First-principles data

amorphous C31N28Si24H17 at 2.138 g/cm³ by r2SCAN+rVV10 (remark: a learned potential made the glass; this method failed its lab check; its conductivities tend to be low) → AF thermal conductivity at 600 K 1.08 W/m-K
amorphous Al78Hf12Sr10 oxide by r2SCAN+rVV10 (remark: a learned potential made the glass; this method failed its lab check; its conductivities tend to be low) → AF thermal conductivity at 600 K 1.25 W/m-K
ZnO-GeO2-WO3-Ga2O3 glass (molar ratio 40.4:31.9:21.3:6.4) by r2SCAN+rVV10 (remark: a learned potential made the glass; this method failed its lab check; its conductivities tend to be low) → AF thermal conductivity at 600 K 0.683 W/m-K
amorphous SiCaOxNy (Si:Ca = 53:47, O:N = 63:37) by r2SCAN+rVV10 (remark: a learned potential made the glass; this method failed its lab check; its conductivities tend to be low) → AF thermal conductivity at 600 K 1.07 W/m-K
amorphous HfAlOxNy (Hf:Al = 90:10, O:N = 50:50) by r2SCAN+rVV10 (remark: a learned potential made the glass; this method failed its lab check; its conductivities tend to be low) → AF thermal conductivity at 100 K 0.392 W/m-K, AF thermal conductivity at 150 K 0.532 W/m-K, AF thermal conductivity at 200 K 0.645 W/m-K, AF thermal conductivity at 250 K 0.730 W/m-K, AF thermal conductivity at 400 K 0.874 W/m-K, AF thermal conductivity at 500 K 0.920 W/m-K
amorphous Si-N-H-C (27 at.% N, 21 at.% H and 9 at.% C, balance Si, density 2.401 g/cm³) by r2SCAN+rVV10 (remark: a learned potential made the glass; this method failed its lab check; its conductivities tend to be low) → AF thermal conductivity at 100 K 0.372 W/m-K, AF thermal conductivity at 150 K 0.555 W/m-K, AF thermal conductivity at 200 K 0.685 W/m-K, AF thermal conductivity at 250 K 0.778 W/m-K, AF thermal conductivity at 400 K 0.935 W/m-K, AF thermal conductivity at 500 K 0.988 W/m-K
amorphous Ge0.17Sb0.3Te0.34Se0.19 by r2SCAN+rVV10 (remark: a learned potential made the glass; this method failed its lab check; its conductivities tend to be low) → AF thermal conductivity at 600 K 0.166 W/m-K
amorphous ZrMgSrOxNy (Zr:Mg:Sr = 80:12:8, O:N = 94:6) by r2SCAN+rVV10 (remark: a learned potential made the glass; this method failed its lab check; its conductivities tend to be low) → AF thermal conductivity at 600 K 1.15 W/m-K
amorphous La0.36Ge0.09Te0.55O1.82 by r2SCAN+rVV10 (remark: a learned potential made the glass; this method failed its lab check; its conductivities tend to be low) → AF thermal conductivity at 100 K 0.305 W/m-K, AF thermal conductivity at 150 K 0.378 W/m-K, AF thermal conductivity at 200 K 0.426 W/m-K, AF thermal conductivity at 250 K 0.459 W/m-K, AF thermal conductivity at 400 K 0.512 W/m-K, AF thermal conductivity at 500 K 0.529 W/m-K
amorphous Ge0.48Se0.05S0.47 by r2SCAN+rVV10 (remark: a learned potential made the glass; this method failed its lab check; its conductivities tend to be low) → AF thermal conductivity at 100 K 0.201 W/m-K, AF thermal conductivity at 150 K 0.224 W/m-K, AF thermal conductivity at 200 K 0.236 W/m-K, AF thermal conductivity at 250 K 0.242 W/m-K, AF thermal conductivity at 400 K 0.250 W/m-K, AF thermal conductivity at 500 K 0.252 W/m-K
amorphous Na2O–SiO2 (33.9 mol% Na2O, 66.1 mol% SiO2) by r2SCAN+rVV10 (remark: a learned potential made the glass; this method failed its lab check; its conductivities tend to be low) → AF thermal conductivity at 600 K 0.833 W/m-K
amorphous Sn52Zn32W16 oxide by r2SCAN+rVV10 (remark: a learned potential made the glass; this method failed its lab check; its conductivities tend to be low) → AF thermal conductivity at 600 K 0.769 W/m-K
amorphous La0.81Si0.19O1.595 by r2SCAN+rVV10 (remark: a learned potential made the glass; this method failed its lab check; its conductivities tend to be low) → AF thermal conductivity at 100 K 0.409 W/m-K, AF thermal conductivity at 150 K 0.529 W/m-K, AF thermal conductivity at 200 K 0.607 W/m-K, AF thermal conductivity at 250 K 0.657 W/m-K, AF thermal conductivity at 400 K 0.731 W/m-K, AF thermal conductivity at 500 K 0.752 W/m-K
amorphous SiCaOxNy (Si:Ca = 63:37, O:N = 60:40) by r2SCAN+rVV10 (remark: a learned potential made the glass; this method failed its lab check; its conductivities tend to be low) → AF thermal conductivity at 100 K 0.450 W/m-K, AF thermal conductivity at 150 K 0.632 W/m-K, AF thermal conductivity at 200 K 0.756 W/m-K, AF thermal conductivity at 250 K 0.843 W/m-K, AF thermal conductivity at 400 K 0.991 W/m-K, AF thermal conductivity at 500 K 1.04 W/m-K
amorphous Sb25Ge10Se55S10 by r2SCAN+rVV10 (remark: a learned potential made the glass; this method failed its lab check; its conductivities tend to be low) → AF thermal conductivity at 600 K 0.155 W/m-K
amorphous Ge0.35Te0.3S0.35 by r2SCAN+rVV10 (remark: a learned potential made the glass; this method failed its lab check; its conductivities tend to be low) → AF thermal conductivity at 100 K 0.134 W/m-K, AF thermal conductivity at 150 K 0.143 W/m-K, AF thermal conductivity at 200 K 0.148 W/m-K, AF thermal conductivity at 250 K 0.150 W/m-K, AF thermal conductivity at 400 K 0.153 W/m-K, AF thermal conductivity at 500 K 0.154 W/m-K
amorphous SiAlOxNy (Si:Al = 81:19, O:N = 52:48) by r2SCAN+rVV10 (remark: a learned potential made the glass; this method failed its lab check; its conductivities tend to be low) → AF thermal conductivity at 100 K 0.471 W/m-K, AF thermal conductivity at 150 K 0.737 W/m-K, AF thermal conductivity at 200 K 0.939 W/m-K, AF thermal conductivity at 250 K 1.09 W/m-K, AF thermal conductivity at 400 K 1.36 W/m-K, AF thermal conductivity at 500 K 1.46 W/m-K
amorphous Nb0.61Si0.39O2.305 by r2SCAN+rVV10 (remark: a learned potential made the glass; the cells have voids; this method failed its lab check; its conductivities tend to be low) → AF thermal conductivity at 100 K 0.350 W/m-K, AF thermal conductivity at 150 K 0.467 W/m-K, AF thermal conductivity at 200 K 0.549 W/m-K, AF thermal conductivity at 250 K 0.609 W/m-K, AF thermal conductivity at 400 K 0.718 W/m-K, AF thermal conductivity at 500 K 0.757 W/m-K
amorphous Zr0.91Hf0.09Ox by r2SCAN+rVV10 (remark: a learned potential made the glass; this method failed its lab check; its conductivities tend to be low) → AF thermal conductivity at 600 K 1.23 W/m-K
amorphous In0.19Ge0.13Sb0.19Se0.49 by r2SCAN+rVV10 (remark: a learned potential made the glass; this method failed its lab check; its conductivities tend to be low) → AF thermal conductivity at 600 K 0.184 W/m-K
amorphous Ta69Si31 oxide by r2SCAN+rVV10 (remark: a learned potential made the glass; this method failed its lab check; its conductivities tend to be low) → AF thermal conductivity at 100 K 0.343 W/m-K, AF thermal conductivity at 150 K 0.457 W/m-K, AF thermal conductivity at 200 K 0.538 W/m-K, AF thermal conductivity at 250 K 0.599 W/m-K, AF thermal conductivity at 400 K 0.710 W/m-K, AF thermal conductivity at 500 K 0.751 W/m-K
amorphous Si0.37Ta0.34Hf0.29O2.17 by r2SCAN+rVV10 (remark: a learned potential made the glass; this method failed its lab check; its conductivities tend to be low) → AF thermal conductivity at 600 K 0.691 W/m-K
amorphous Si0.54B0.31P0.15O1.92 by r2SCAN+rVV10 (remark: a learned potential made the glass; this method failed its lab check; its conductivities tend to be low) → AF thermal conductivity at 100 K 0.373 W/m-K, AF thermal conductivity at 150 K 0.512 W/m-K, AF thermal conductivity at 200 K 0.614 W/m-K, AF thermal conductivity at 250 K 0.690 W/m-K, AF thermal conductivity at 400 K 0.835 W/m-K, AF thermal conductivity at 500 K 0.891 W/m-K
amorphous Si–C–N (74 at.% Si, 13 at.% C and 13 at.% N, density 2.398 g/cm³) by r2SCAN+rVV10 (remark: a learned potential made the glass; this method failed its lab check; its conductivities tend to be low) → AF thermal conductivity at 600 K 0.866 W/m-K